compound, symmetry, system, theory, remark, result
cubic Al8 Cu3 Ru1, Pm3̄m, "Li at the Cu position, 1 out of 6", r²SCAN, -, "a-axis lattice constant 5.808 Å; doped-site bond distance d_avg, averaged over the 8 nearest neighbours 2.628 Å; atomic volume change ΔΩ/Ω_0 1.591 %"
triclinic C1 Ni1 O5, P1, "neutral interstitial O, supercell of 35 atoms", r²SCAN, -, largest on-site spin moment 1.526 μ_B
tetragonal zircon BVO, I4₁/amd, "Co at the Bi position, 1 out of 8", BEEF-vdW, -, total magnetic moment per cell 3.999 μ_B; largest on-site spin moment 2.822 μ_B
monoclinic Mo5 Nb1, C2/m, -, HSE06, -, density of states N(E) averaged over approximately E_F ± 0.4 eV 0.432 states/eV per atom
tetragonal In2 Sn1 Ti5, I4/mmm, "(1 0 0) slab, 10.3 Å thin film", r²SCAN, -, E_vac − E_F 4.20 eV
Ag2SiTe3, Cmc21, -, r²SCAN, -, effective mass of electrons 0.12 m_0
trigonal Cd2 Mg1 Se2 Te1, P3m1, "(112̄0) slab, 4.4 Å thin film", r²SCAN, -, electron affinity 3.33 eV
orthorhombic ordered Sc₃.₅Ga₁.₅N, Cmmm, "neutral interstitial Ga, 24-atom cell, chemical potentials of the pure elements", r²SCAN, -, energy of formation 1.09 eV
SrCuO2, Cmcm, "Rb substituting for Sr, 12.5% Rb", r2SCAN+D3(BJ)-ATM, -, density of states N(E) averaged over approximately E_F ± 0.4 eV 0.163 states/eV per atom
hexagonal diamond silicon, -, "substitutional F, 1 out of 36", LDA, doubtful, total magnetic moment per cell 0.001 μ_B; largest on-site spin moment 0.000 μ_B
tetragonal In1 Mg3 Zn2, P4/mmm, -, PBEsol, -, volume 19.0 Å^3/atom
SiC, R3m, "sheet, 3 layers", TASK, -, effective mass of electrons 0.40 m_0
orthorhombic Ag3 Al2 Co1 Ti2, C222, -, TASK, -, power reflection coefficient at 589 nm 51.57 %; refractive index at 589 nm 3.243; extinction coefficient k at 589 nm 2.964; refractive index at 193 nm 1.622; extinction coefficient k at 193 nm 2.128
LiRhGa2, Fm-3m, "Pd substituting for Rh, 1 in 8", LDA, -, substitutional energy 0.05 eV
hexagonal Ga3 Ni1 Ru2 Zr3, P6̄2m, "(101̄0) slab, 6.1 Å thin film", optPBE-vdW, doubtful: it includes the strain energy of another functional's geometry, surface energy σ 2.04 J/m^2
perovskite KVF3, Pm-3m, -, PBEsol+DMFT, not the ground state, largest screened d-shell local moment in the paramagnetic phase 2.971 μ_B; highest instantaneous on-site magnetic moment of the d electrons 3.003 μ_B
Ag4Cu, C2/c, "(110) surface, 8.7 Å film", vdW-DF, -, E_vac − E_F 4.12 eV
ZrCuAl2, P4/mmm, "neutral Cu vacancy, 32-atom cell, from the pure elements", SG4, doubtful: it includes the strain energy of another functional's geometry, energy of formation 1.83 eV
RuRhCoAl, P3m1, "(11-20) surface, 8.2 Å film", HISS, doubtful: it includes the strain energy of another functional's geometry, surface energy σ 2.06 J/m^2
monoclinic Ge3 La2 Pt2, P2₁/m, "Y at the La position (9-fold site), 1 out of 8", rev-vdW-DF2, doubtful: it includes the strain energy of another functional's geometry, substitutional energy 0.46 eV
NaCl-type neodymium phosphide, -, -, r²SCAN, -, calculated energy gap between occupied and unoccupied states 0.031 eV
Co3 Ni2 Pt4, -, "(100)-oriented slab, thickness t ≈ 8 Å (ordered-cell indices), Pd substitution at the outermost Pt sites", PBEsol, -, magnetic moment per atom 0.96 μB/atom
Mg3Zn4O7, Imm2, "neutral O vacancy (site 3 of 4), 28-atom cell, from the pure elements", HSE06, doubtful: it includes the strain energy of another functional's geometry, energy of formation 4.51 eV
orthorhombic As1 In2 Pd3, Cmc2₁, -, PET-OMat-S (machine-learned potential), -, formation energy per atom -0.45 eV atom⁻¹